| compound | symmetry | case | functional | remark | result |
|---|---|---|---|---|---|
| a single W adatom at an A step (with a square microfacet) of Al(111) | - | - | r2SCAN+rVV10 | this method missed its lab check on barriers; the search for paths was incomplete; the adatom is metastable, as it's lower once it enters or rearranges the surface; it may sink or react before it hops; a saddle lies slightly off the traced path | upper-terrace surface diffusion activation energy, hop mechanism 0.168 eV; diffusion barrier for hopping along the lower step edge 0.737 eV |
| (2×1)-reconstructed Si(100) with OH/H-capped dimers (one of each per dimer, every OH on the same side of the row) after OH→Cl exchange of 3.4 per nm² | - | reaction OH(surface) + 1/2 Cl2(g) → Cl(surface) + 1/2 O2(g) + 1/2 H2(g), 1.18 nm² cell | r2SCAN+rVV10 | this method missed its lab check on metals | mean energy change of the reaction on going from zero to this coverage 1.34 eV |
| C | Fd-3m | Si diffusing interstitially, path: the lowest for long-range travel, charge 0 | HSE06 | a change of spin could lower the barrier; the same calculation in r2SCAN missed its lab check | migration volume (positive if pressure raises the barrier) -1.4 Å³; minimum ∂E_m/∂ε_biax over orientations, (001) plane, tensile strain positive 23 meV/%; rate of change of the diffusion barrier with equibiaxial tensile strain in the (001) plane, highest value over orientations 127 meV/%; smallest signed change in migration barrier per unit tensile strain over all orientations, uniaxial stress along [110] -266 meV/%; (∂E_m/∂ε)_max over orientations, uniaxial stress along [110], tension positive 327 meV/% |
| elementary step Al(CH3)I2* → AlI2* + CH3* on Al3Sc(111) with mixed Al/Sc termination | - | - | RPBE//rev-vdW-DF2 | this method puts whole depositions too far uphill | energy change of the surface reaction, each species adsorbed on its own 0.51 eV |
| Ge dangling bond backed by two Si and one Ge near the interface of SiO2 on relaxed Si0.25Ge0.75(001) | - | 0.9 Å into the Si0.25Ge0.75 from interface 1, total charge +1, reaction: Ge-H + H on an anion → bare Ge + H2 | HISS | one path at one site in one model; the reactants have a lower arrangement; the same calculation in HSE06 missed its lab check | E_a (forward) 0.41 eV; energy difference between final and initial states, E_f − E_i -0.09 eV |
| solid In(hfac)3 | - | molecular crystal, space group P21/c, 4 formula units per primitive cell, hypothetical packing copied from the Cr analogue | PBE0-D4//rev-vdW-DF2 | the same calculation in rev-vdW-DF2 missed its lab check on differences between like compounds | electronic sublimation energy (no vibrational corrections) 106.7 kJ/mol; heat of sublimation at 298 K (approximated as static energy − 2RT) 101.7 kJ/mol; DFT-D4 dispersion term in the electronic sublimation energy 127.6 kJ/mol |
| bare Ru(0001) surface | - | reaction [C4H9S]* + Ta(NMe2)5 → NMe2* + [C4H9S]Ta(NMe2)4 (Ta(NMe2)5 = pentakis(dimethylamido)tantalum) at a full inhibitor layer of butanethiol (bound by BuSH → C4H9S* + ½ H2; 5.7 per nm²), 1.57 nm² cell, gas at 10 Pa | transition-state theory on rev-vdW-DF2//r2SCAN+rVV10 | not checked against measurements; a surface atom is drawn up, over an unknown barrier; an inhibitor lifts off the surface, over an unknown barrier; from a constrained structure, not a true saddle; with estimated vibrations | log10 of the surface reaction rate constant relative to the adsorbed state, k in s⁻¹, T = 250 °C -71.5 |
| Y,Ti-codoped m-Hf0.5Zr0.5O2 (P21/c), 6.25% Y and 3.12% Ti per cation site, compensating V_O on 1.56% of O sites | - | stress-free, one quasi-random Zr15Hf14Y2TiO63 cell | HSE06 | - | one third of the trace of the static dielectric tensor at fixed strain 18.3; ε_min^S (static, smallest principal value) 16.0; intermediate principal value of the clamped static dielectric tensor 18.7; maximum principal static dielectric constant, strain-clamped 20.1 |
| InGaZnO4 | P2/m | complex of a vacant In site and Al incorporated on the Zn sublattice (VIn–AlZn), Ga and Zn ordered in rows, charge -1, spin 1/2, on the In site with 6 O at a mean 2.19 Å, about Cs symmetry, nucleus: Ga with 5 O at 1.87 to 2.17 Å, 3.7 Å from the atom with the most spin, mean of 2 alike | HSE06 | the isotropic part lacks core polarization | principal value of A(⁶⁹Ga) closest to zero -2.09 MHz; gallium-69 hyperfine parameter along the principal axis of second-strongest coupling -3.16 MHz; ⁶⁹Ga principal hyperfine coupling constant (largest in magnitude) -3.26 MHz |
| polar orthorhombic (Pca21) HfO2 with Gd on 3.12% of the cation sites and Nb on 3.12% of the cation sites | - | stress-free, one quasi-random Hf30GdNbO64 cell, uniform polarization reversal with the polar and spacer layers swapping roles | LDA | the same calculation in r2SCAN+rVV10 missed its lab check; another path to the same state is lower; real films switch at far lower fields | forward intrinsic coercive field (maximum-slope estimate from the switching path) 20.2 MV/cm; E_c,int from the path's maximum slope, backward direction 20.6 MV/cm |
| substitutional F at the O site in amorphous Ga2O3 | - | at an O site originally bonded to Ga at 1.86 Å, Ga at 1.86 Å, Ga at 1.91 Å, Fermi level at the conduction band minimum, against ½F2 and ½O2 | DD-PBE0 | a learned potential made the glass; not checked against measurements; one site in one model | ΔE_f (charge +1) 1.42 eV |
| 0.5 ML O(3-fold hollow)/Mo(110)-(2×1) | - | surface Mo atom (bonded to O and 10 Mo, and to O and C of the adsorbate; 1.1 Å below the adsorbate-free surface's top heavy atom) beside reacted tricarbonyl(2,3-dimethylbutadiene)ruthenium (split into C8H10O2Ru (on Mo and O) and CO (on Mo)), coverage 0.89 per nm² | r2SCAN+rVV10 | other products may be lower | Mo–O bond length 2.06 Å; minimum Mo–Mo bond length 2.62 Å; maximum bond distance r_max(Mo–Mo) 3.18 Å; bond length between surface Mo and adsorbate O 2.34 Å; bond length between surface Mo and adsorbate C 2.41 Å |
| α-Al2O3 | R-3c | Er incorporated on the Al sublattice (ErAl), neutral | r²SCAN | - | on-site force constant of Er along the softest direction 18.4 eV/Å²; intermediate principal on-site spring constant k_mid of erbium 33.2 eV/Å²; Er self-force constant along the stiffest principal axis 33.2 eV/Å² |
| intermediate of the gas-phase ligand exchange NiCp2 + Al(CH3)3 → Ni(CH3)Cp + Al(CH3)2Cp | - | triplet, with both the old and the new bonds | ωB97M-V//ωB97X-D3(BJ) | not checked against measurements | 298 K enthalpy referenced to the isolated reactants 11.1 kJ/mol |
| nitrogen incorporated in place of oxygen in an amorphous In-Ga-O network (In-to-Ga ratio of 3 to 1) | - | at an O site originally bonded to Ga at 1.97 Å, In at 2.12 Å, In at 2.19 Å, In at 2.32 Å, Fermi level at the conduction band minimum, against ½N2 and ½O2 | DD-PBE0 | a learned potential made the glass; not checked against measurements, and a related check on crystals missed; one site in one model | ΔE_f (charge +1) 5.62 eV; ΔE_f (charge -1) 4.33 eV |
| gas-phase negative ion formation via e⁻ + GeCl3I → GeCl2I⁻ + Cl | - | - | ωB97M-V//ωB97X-D3(BJ) | not checked against measurements | E_th (thermochemical, 0 K) -0.19 eV |